{"formula": "Mg2HfZrRh2Ga2", "sg": "P-4m2", "xc": "WC", "remark": "doubtful: it includes the strain energy of another functional's geometry", "energy of mixing from MgHfRhGa and MgZrRhGa in the F-43m structure [meV/atom]": -0.146}